crystal & symmetry & system & theory & remark & result \\
\hline
inward migration of H at the RuAl(100) surface with Al termination & - & H coverage 1.4 atoms/nm², from the most stable subsurface site up to 2.15 Å deep to the most stable site at 2.15–4.3 Å depth, tunneling neglected & BEEF-vdW + harmonic transition-state theory on rescaled rev-vdW-DF2 geometries and vibrations & not checked against measurements; has an imaginary mode, so a lower structure may lie near & log₁₀[k(200 °C)/s⁻¹] 9.2; log₁₀[k(300 °C)/s⁻¹] 9.5; log₁₀[k(400 °C)/s⁻¹] 9.7 \\
an adlayer of NH on N-terminated ε-TaN(10-11) & - & 1.12 nm² cell & r2SCAN+rVV10//rev-vdW-DF2 & not checked against measurements; the surface itself rearranges & E$_{form}$ per adsorbate (mean, 12.5 nm⁻², reference states NH$_{3}$(g), H$_{2}$(g)) 0.07 eV \\
perovskite KNbO3 & - & (001) film at +2% biaxial strain, space group Amm2 & r2SCAN+rVV10 & not checked against measurements & effective coordination number (ECN) of niobium 5; largest niobium shift from the ideal position 0.23 Å; largest oxygen shift from the ideal position 0.04 Å \\
tetragonal LaC2 & I4/mmm & r2SCAN structure & HSE06 & - & resistivity–mean free path product for transport along a, constant-λ approximation 14.7 ×10⁻¹⁶ Ω m²; ρλ along the c axis at constant λ 9.73 ×10⁻¹⁶ Ω m²; product of bulk resistivity and electron mean free path ρ$_{0λ}$ (constant λ, conductivity averaged over directions) 12.6 ×10⁻¹⁶ Ω m² \\
wurtzite AlN & - & V$_{Al}$–H$_{i}$ complex, charge +1, spin 3/2, about Cs symmetry, nucleus: Al with 4 N at 1.87 to 1.88 Å, 1.88 Å from the atom with the most spin, mean of 2 alike, the lower in isotropic coupling's size of 2 such & HSE06 & a state with opposed spins is lower; the ground state is unsure; the isotropic part lacks core polarization & smallest-magnitude principal component of A(²⁷Al) -8.50 MHz; principal ²⁷Al hyperfine coupling of second-largest magnitude -9.63 MHz; largest-magnitude principal value of the ²⁷Al hyperfine tensor -9.90 MHz \\
gas-phase reaction [IrCl(cod)]2 → 2 IrCl(cod) & - & cod: 1,5-cyclooctadiene & a collision-limit estimate on PBE0-D3(BJ) & not checked against measurements & log10 of an upper bound on the high-pressure rate constant in s⁻¹ at 200 °C -5.3; log10 of an upper bound on the high-pressure rate constant in s⁻¹ at 300 °C -0.7; log10 of an upper bound on the high-pressure rate constant in s⁻¹ at 400 °C 2.6 \\
ZnInGaO4 & R3m & interstitial F & DD-RSH-CAM & - & nearest-neighbour distance d$_{NN}$ of F (neighbour: In), charge +1 2.12 Å; nearest-neighbour distance d$_{NN}$ of F (neighbour: O), charge 0 2.06 Å; nearest-neighbour distance d$_{NN}$ of F (neighbour: Ga), charge -1 1.93 Å \\
reaction ClF(g) + e⁻ → Cl⁺(g) + F⁻(g) + e⁻ & - & - & CCSD(T)//ωB97X-D3(BJ) & not checked against measurements & thermodynamic threshold energy at 0 K 12.09 eV \\
LaF$_{3}$(0001) & - & reaction La* + 3 F* + 2 HI(g) → La vacancy + LaFI2(g) + 2 HF(g) at a top La atom (originally bonded to 9 F), 1.33 nm² surface cell & HSE06-D3(BJ)//r2SCAN+rVV10 & r2SCAN+rVV10 missed its lab check on which materials etch & ΔE$_{overall}$ per atom removed 5.74 eV \\
H_i in a-In-Ga-Zn-O (In:Ga:Zn = 1:1:4) & - & 156-atom supercell, sample 3 & DD-PBE0 & a learned potential made the glass; the activation energy is too high, to judge by measurements & minimax barrier for long-range diffusion starting at the lowest-energy site, charge state +1 1.24 eV \\
SiF$_{2}$(CH$_{3}$)$_{2}$ on Mo(110) & - & - & rev-vdW-DF2 & - & nearest surface Mo distance from adsorbate F 2.44 Å; r(C–Si) within the adsorbate 1.84 Å; longest intra-adsorbate Si-F bond length 1.65 Å \\
scandium- and phosphorus-doped TiO$_{2}$ anatase (1 Sc and 1 P in place of titanium in 8 formula units) & - & stress-free, lowest-energy arrangement identified & LDA & the same calculation in r2SCAN+rVV10 missed its lab check; these methods wrongly put other TiO2 phases below rutile & total energy with respect to the rutile phase -49.8 meV per formula unit \\
SiCl$_{3}$CH$_{3}$ adsorbed on Si-terminated TiSi$_{2}$(111) (Strukturbericht C54) & - & - & rev-vdW-DF2 & this method missed its lab check & E$_{ad}$ (negative = bound) -0.39 eV; ΔE$_{f}$ [CH$_{4}$(g)/SiH$_{4}$(g)/HCl(g)/H$_{2}$(g) reference] -2.77 eV \\
Ir(111) with 3.9 Br per nm² on its terrace & - & etch step *IrBr2 + *Br → IrBr3(g) (the Ir is an adatom, and takes Br from the terrace), 1.02 nm² cell & r2SCAN+rVV10 & the saddle may be that of another motion & interatomic Ir-Br distance in the activated complex (bond made by the reaction) 3.70 Å; Ir–Br distance at the saddle point, shorter of two bonds broken by the reaction 3.26 Å; Ir–Br distance at the saddle point, longer of two bonds broken by the reaction 3.39 Å; minimum possible magnitude of the TS imaginary frequency 36 cm⁻¹ \\
wurtzite AlN with 8.33% Mg and 8.33% Ti on the cation sublattice & - & (0001) film, in-plane biaxial strain -3%, a single quasi-random Al$_{40}$Mg$_{4}$Ti$_{4}$N$_{48}$ configuration & r2SCAN & the same calculation in r2SCAN+rVV10 missed its lab check & ion-clamped dielectric constant perpendicular to c 4.52; ε∞ (E ∥ c) 4.87 \\
Cl-passivated Si(001)-2×1 & - & reaction AsH3(g) + Cl* → AsH2* + HCl(g) (exchange with a surface group; the two bonds swap partners) at a surface Si atom, 2.36 nm² supercell & transition-state theory on HSE06-D3(BJ)//r2SCAN+rVV10 with a CCSD(T) cluster correction & not checked against measurements & log10 of the reaction rate per free site (s⁻¹) from the gas phase at 1 Torr and 400 °C -6.2; log10 of the reaction rate per free site (s⁻¹) from the gas phase at 1 Torr and 600 °C -4.1; log10 of the reaction rate per free site (s⁻¹) from the gas phase at 1 Torr and 800 °C -2.7; log10 of the reaction rate per free site (s⁻¹) from the gas phase at 1 Torr and 1000 °C -1.7 \\
TiO$_{2}$ in the amorphous state & - & reaction Ti-O + H2 → Ti-H + H-O of one molecule with one Ti-O bond, lowest value found among bonds of this type & PBE0-D3(BJ) on r2SCAN+rVV10 geometries & barely checked against measurements; a learned potential made the glass; probably about 0.2 eV too low, to judge by coupled cluster on molecules; the search is unsure in glasses with a metal; reducing the cations instead may be far more favourable; the attacked bond doesn't fully break & transition-state energy relative to the gas-phase molecule and pristine glass 1.09 eV \\
aluminum-doped Hf$_{0.5}$Zr$_{0.5}$O$_{2}$ in the polar Pca2_1 phase, Al on 6.25% of cation sites with compensating V_O on 1.56% of O sites & - & (111) film, in-plane biaxial strain +1%, a single quasi-random Hf$_{15}$Zr$_{15}$Al$_{2}$O$_{63}$ configuration & r2SCAN & not checked against measurements & unit-cell edge length a 5.290 Å; lattice constant b 5.043 Å; cell length c 5.073 Å \\
Σ3 (22-1)/(001)[1-10] asymmetric tilt grain boundary in fcc Ag & - & - & r2SCAN & - & radius of the largest interstitial hole, to the nearest nucleus 2.18 Å \\
water-solvated [TiO(NO$_{3}$)(OH)(H$_{2}$O)$_{3}$] complex & - & distorted octahedral, singlet, ligand bound by 1 O; ligand, in any protonation state: nitrate & ωB97M-V/SMD//B3LYP-D4 with no outer waters & - & ε$_{HOMO}$ -10.656 eV; LUMO energy (may be a diffuse state) 0.562 eV; implicit solvation energy -166.2 kJ mol⁻¹; total dipole μ$_{tot}$ 12.03 D \\
amorphous In-Ga-Zn oxide (In:Ga:Zn = 2:1:2) & - & In atom (bonded to 6 O; 3.55 Å from the defect) at an O vacancy holding two H (charge 0; as two H on metals; the missing O was bonded to 3 In and 1 Ga; nearest metals Ga at 1.9 Å, In at 2.3 Å, In at 2.6 Å, In at 2.6 Å and Ga at 3.3 Å) & r2SCAN & not checked against measurements; a learned potential made the glass; with the core hole its sign may differ & In 1s binding energy shift without final-state effects, relative to the In average in the defect-free film -0.44 eV; initial-state contribution to the In 1s binding energy shift, referenced to the same atom with no defect present 0.07 eV \\
methylated amorphous SiO2 (a model of SiOCH), with 2.8 Si-CH3 and 1.4 OH per nm², carrying the product of O-H* + RuCp2 → O-Ru(C5H5)* + CpH & - & reaction Ru(C5H5)* + H2 → RuH* + CpH, 1.45 nm² cell, gas at 10 Pa & transition-state theory on ωB97M-V//r2SCAN+rVV10 & not checked against measurements; one patch of a glass that a learned potential made; the slab may have a lower form; with estimated vibrations & activation energy from the local Arrhenius slope for gaseous product desorption at 250 °C 2.52 eV; log10 of the desorption rate constant of the gaseous product in s⁻¹ at 250 °C -5.7 \\
wurtzite ZnO doped with 16.7% Cd on the cation sites & - & zero external stress, random alloy modelled by one Zn$_{40}$Cd$_{8}$O$_{48}$ SQS & LDA & not checked against measurements; the gap is narrow, which makes responses unsure & piezoelectrically stiffened longitudinal sound velocity along the c axis 6.11 km/s \\
amorphous In-Ga-Zn-O (In:Ga:Zn = 1:3:6) & - & Zn atom (bonded to 4 O at 1.90 to 2.17 Å), pristine structure from quench run 1 & LAK on r2SCAN geometries & such values missed their lab check; a learned potential made the glass & ⁶⁷Zn C_Q 28.0 MHz \\
4H-SiC & P63mc & S on Si's site, in its lowest form at each charge & HSE06 & not checked against measurements & ΔE$_{f}$ (q = 0) at a hydrostatic volume change ΔV/V$_{0}$ = -1.5% 78 meV; ΔE$_{f}$ (q = 0) at a hydrostatic volume change ΔV/V$_{0}$ = +1.5% -81 meV; E$_{form}$(ε$_{biax}$ = +2%) − E$_{form}$(ε$_{biax}$ = 0), (001) plane, q = 0 -384 meV; change in defect formation energy at -1% strain under uniaxial stress along [100] for charge state 0, most favorable orientation -23 meV; change in defect formation energy at +1% strain under uniaxial stress along [100] for charge state 0, most favorable orientation -126 meV \\
an adlayer of OH on Si-terminated ZrSi2(021) (axes c < a < b) & - & 0.92 nm² cell & optB88-vdW//rev-vdW-DF2 & not checked against measurements; the surface itself rearranges; at best metastable in rev-vdW-DF2 & E$_{form}$ per adsorbate (mean, 13.1 nm⁻², reference states H$_{2}$O(g), H$_{2}$(g)) -1.28 eV \\
yttrium-doped ZrO$_{2}$ in the polar Pca2_1 phase, Y on 6.25% of cation sites with compensating V_O on 1.56% of O sites & - & (001) film, in-plane biaxial strain -1%, a single quasi-random Zr$_{30}$Y$_{2}$O$_{63}$ configuration, best (lowest) unconstrained path found for reversing P in 32 f.u. & HSE06 on r2SCAN+rVV10 geometries & - & theoretical E$_{g}$ (at the transition state) 5.24 eV \\
the reaction CO2* → CO* + O* on Si-terminated CoSi2(111) precovered with 3.6 CO per nm² & - & 1.12 nm² cell & optB88-vdW//rev-vdW-DF2 & the same calculation in rev-vdW-DF2 missed its lab check on clean surfaces' barriers & E$_{TS}$ − E$_{IS}$, with the adsorbed reactant as initial state 0.70 eV; reverse reaction barrier with respect to separately adsorbed products 0.21 eV; TS energy shift, covered minus clean surface, gas-referenced -0.18 eV \\
Au(111) (clean surface) & - & ordered monolayer of the thiol C11H25NS (R-SH → RS* + ½ H2, R = 11-aminoundecyl), 2-molecule cell, 3.92 molecules/nm² & BEEF-vdW on rev-vdW-DF2 geometries & this kind of calculation missed its lab check; without the metal adatoms that real thiolates bind; such changes were mostly too negative; without the herringbone reconstruction & ΔΦ -0.93 eV \\
gas-phase dissociation Si(NMe2)3(NEtMe)⁺ → Si(NMe2)2(NEtMe) + NMe2⁺ & - & - & ωB97M-V//ωB97X-D3(BJ) & not checked against measurements; a ground state's spin is unsure; the ion is taken intact, though it has a lower isomer & dissociation energy (T = 0 K) 5.90 eV \\
gas-phase ligand-exchange reaction MoO$_{2}$Br$_{2}$ + AlI$_{3}$ → MoO$_{2}$BrI + AlBrI$_{2}$ & - & - & ωB97X-D3(BJ) & - & distance between the newly bonded Mo and I atoms in the first product 2.57 Å; Mayer bond order between the newly bonded Mo and I atoms in the first product 1.13; Hirshfeld atomic charge of molybdenum in product 1 0.79 e; Al-Br bond length in the second product (bond formed by the reaction) 2.23 Å; MBO of the newly formed Al–Br bond in product 2 1.26; Al Hirshfeld charge (product 2) 0.38 e \\
AlBr$_{2}$Cl* dissociation to AlBr$_{2}$* + Cl* on the (110) face of the γ phase of TiAl, Al-terminated & - & - & harmonic transition-state theory on r2SCAN+rVV10//rev-vdW-DF2 & the same calculation in rev-vdW-DF2 missed its lab check on barriers; the slab's lower magnetic state isn't used & log₁₀ of the forward rate constant k$_{f}$ (s⁻¹) at 200 °C 10.4; log₁₀ of the forward rate constant k$_{f}$ (s⁻¹) at 300 °C 10.9; log₁₀ of the forward rate constant k$_{f}$ (s⁻¹) at 400 °C 11.1; log10 of the backward rate constant in site⁻¹ s⁻¹ at 300 °C and unit coverages 11.8; log10 γ at 300 °C, γ = reaction probability per gas-surface collision 0.0 \\